{"formula": "Sc₂CoSi₂", "sg": "C2/m", "xc": "r2SCAN meta-GGA", "formation energy [eV/atom]": -0.83}
{"formula": "FePd₄Ni₇", "sg": "P2/m", "xc": "EAM (force field)", "shear modulus (Hill average) [GPa]": 48.57, "Young's modulus (Hill average) [GPa]": 131.4, "highest zone-centre vibration of the computed cell [cm⁻¹]": 268.0, "energy of mixing from Fe5Ni7 and Pd5Ni7 in the Cmmm structure [meV/atom]": -7.822, "Poisson's ratio (Hill average)": 0.353, "longitudinal speed of sound in a polycrystal [km/s]": 4.651}
{"formula": "Zr2TiS6", "case": "neutral Zr vacancy in a sheet, 27-atom cell, from the pure elements", "xc": "MS2", "remark": "doubtful: it includes the strain energy of another functional's geometry", "formation energy [eV]": 6.87}
{"formula": "Ti3Pt3Ge2Si", "sg": "Imm2", "xc": "r2SCAN meta-GGA", "computed widest gap near the Fermi level [eV]": 1.099, "computed gap between filled and empty levels [eV]": 1.099}
{"formula": "Sr₆Te₃S₂Se", "sg": "C2", "xc": "rSCAN", "remark": "doubtful: it includes the strain energy of another functional's geometry", "energy of mixing from Sr6S5Se and Sr6Te5Se in the C2/m structure [meV/atom]": 39.21}
{"formula": "Mg₂MnGaN₄(1 1 0) surface", "sg": "Pmn2₁", "case": "8.5-Å-thick slab", "xc": "HISS", "largest spin moment on one atom [μB]": 1.976}
{"formula": "Ga₂Al₃PAs₄", "sg": "R3m", "case": "point defect Zn(Al) (site 2 of 3), on 1 of 21 sublattice sites", "xc": "HSE06 hybrid DFT", "remark": "doubtful: it includes the strain energy of another functional's geometry", "substitution energy [eV]": 1.67}
{"formula": "C40 TaSi₂", "case": "point defect Na(Si), 16.7% Na doping", "xc": "HSE06 hybrid DFT", "density of states within about 0.4 eV of the Fermi level [states/eV per atom]": 0.352}
{"formula": "CdZnS₂(1 1 0) surface", "sg": "Pmc2₁", "case": "3.4-Å-thick slab", "xc": "HISS", "ionization energy [eV]": 6.83}
{"formula": "SrYCuS₃", "sg": "P2₁/m", "xc": "SevenNet-l3i5 (machine-learned potential)", "shear modulus (Hill average) [GPa]": 29.48, "Young's modulus (Hill average) [GPa]": 75.42, "Poisson's ratio (Hill average)": 0.279, "longitudinal speed of sound in a polycrystal [km/s]": 4.865, "transverse speed of sound in a polycrystal [km/s]": 2.692, "elastic Debye temperature [K]": 314.5}
{"formula": "Co₄PdAl₅(1 0 1) surface", "sg": "P4/mmm", "case": "11.0-Å-thick slab", "xc": "r2SCAN meta-GGA", "surface energy [J/m2]": 2.39}
{"formula": "UCu₂As₂", "sg": "P3̄m1", "case": "point defect P(As), on 1 of 18 sublattice sites", "xc": "DFT (PBEsol)", "substitution energy [eV]": -0.55}